formula	space group	method	effective mass of electrons [m₀]
trigonal Ga<sub>3</sub>Se<sub>2</sub>S	No. 156	MS2	0.23